DFT results

crystal & system & functional & remark & ΔE$_{r}$ averaged over coverage from 0 to this value [eV] \\
\hline
restructured α-cristobalite-phase SiO$_{2}$(101) with NH$_{2}$ present, after adsorbing 0.6 HF per square nanometre & reaction HF(g) → HF(surface, split or whole), periodic surface cell, 1.63 nm² in area & HSE06//r2SCAN+rVV10 & not checked against measurements; the surface is metastable, as it has a lower form & -1.10 \\
initially unpassivated, dimerized germanium (100) in the buckled p(2×2) structure, after adsorbing 7.8 iodine atoms per nm² & reaction I(g) → I(surface), periodic surface cell, 1.28 nm² in area & r2SCAN+rVV10 & this method missed its lab check on metals; a rebuilt layer, which a real surface needn't reach & -2.33 \\